According to ωB97M-V/SMD//B3LYP-D4 with 12 explicit outer waters, Zn(C$_2$H$_5$O$_7$P$_2$)(H$_2$O)$_4$⁻ (aq) (octahedral, singlet, ligand bound by 2 phosphoryl O, protonated at alcohol O and phosphoryl O; ligand, in any protonation state: 1-hydroxyethane-1,1-diphosphonate) has a Σq_IAO(outer H2O) of -0.26 e.